Crystal; Symmetry; System; Theory; Result
rock-salt hafnium(III) nitride; -; -; GGA-PBEsol; "DOS within ~0.2 eV of EF 0.302 states/eV per atom; Fermi velocity averaged over the Fermi surface 10.90 10⁵ m/s"
Cs2In2Br3F3; R3m; +1.2% biaxial strain in the (0001) plane; GGA-PBE; hole effective mass (harmonic mean over directions) 1.277 m_0
ScNbSiGe; Pmc21; -; SevenNet-l3i5 (machine-learned potential); volume per atom 17.2 A^3/atom
TiZr2S6; -; sheet, -2.4% uniaxial strain in its plane, at right angles to a shortest lattice vector; GGA-PBE; ionisation energy 5.99 eV
ordered Sn0.5Ge0.5S2; P-3m1; -; rVV10; volume per atom 22.0 A^3/atom
Cd2SSe; Pmc21; -; HSE06 hybrid DFT; calculated energy gap 1.90 eV
ordered Ge0.5Si0.5C; P-6m2; -; r²SCAN+rVV10; "lattice parameter a 3.150 Å; length of lattice vector c 6.987 Å; crystal density 3.449 g/cm3; nearest-neighbor distance averaged over all atoms 1.819 Å"
magnesium indium niobium oxide (Mg4InNbO8); I-4; -; GGA-PBE; ΔHf -2.41 eV atom⁻¹